DFT results

r2SCAN on HSE06 geometries gives interstitial boron in 4H-SiC (4H polytype, charge 0, spin 1/2, about Cs symmetry, nucleus: C with 1 B at 1.39 Å and 2 Si at 1.77 Å, with the most spin) (remark: this charge is never the stable one; in a test radical the isotropic part was over 25% off the all-electron value) an isotropic ¹³C hyperfine coupling constant of 92.1 MHz and a b(¹³C) (where A∥ = a + 2b) of 45.7 MHz.